Calculated properties

Calculations on the O atom (of those within 4 Å) whose 1s level changes most at an O vacancy (charge 0) in low-density a-InGaZnO4 (ρ = 5.53 g/cm³) with r2SCAN with a full core hole (remark: such values missed their lab check; a learned potential made the glass; some sites may ionize in a larger cell; some sites include a lasting rearrangement of the glass) yield an average oxygen K-edge X-ray absorption threshold of 16 sites, taken where the cross section reaches 0.25 Mb with 1 eV broadening and calibration against the measured peak of ZnO of 531.89 eV, a photon energy at which the O K-edge absorption cross-section rises to 0.25 Mb (lowest of 16 sites, 1 eV broadening, calibrated on the experimental ZnO peak) of 531.05 eV, an upper end of the range of oxygen K-edge onsets across 16 sites (defined at 0.25 Mb, 1 eV spectral broadening, energy axis calibrated with the measured ZnO peak) of 532.47 eV, a 1σ(E_onset) for O K-edge absorption over 16 sites of 0.46 eV, a photon energy at which the O K-edge cross-section first reaches 0.25 Mb, averaged over the 3 sites bonded to 2 Ga and 1 Zn (1 eV broadening, calibrated to the measured ZnO peak) of 532.29 eV and a 5-site average of the K-shell photoabsorption threshold E_th of O in a coordination environment of 1 In, 1 Ga and 1 Zn (0.25 Mb crossing, 1 eV smearing, calibrated to the experimental ZnO peak position) of 531.74 eV.
With r2SCAN with half a core hole, we obtain for an O atom (neighbours Ga at 1.90 Å (which has 4 O), Ga at 1.91 Å (4 O), Ga at 1.96 Å (5 O); 2.48 Å from the defect) at an O vacancy (charge +2; the missing O was bonded to 3 Ga; nearest metals Ga at 2.3 Å, Ga at 2.4 Å, Ga at 2.7 Å, Ga at 3.0 Å and Ga at 3.3 Å) in amorphous-phase Ga2O3 (1 eV smearing, energy calibration from the experimental ZnO peak position) (remark: such values missed their lab check; a learned potential made the glass) a X-ray absorption onset E_onset at the O K edge (0.25 Mb criterion) of 532.55 eV, an intensity-weighted mean energy of the O K-edge absorption (528–548 eV) of 539.11 eV, an energy of the 1st of 3 peaks in the oxygen K-edge X-ray absorption spectrum of 533.9 eV, an energy of the 2nd of 3 peaks in the O K-edge XANES of 535.4 eV and an energy of the 3rd of 3 absorption maxima at the oxygen K edge of 541.2 eV.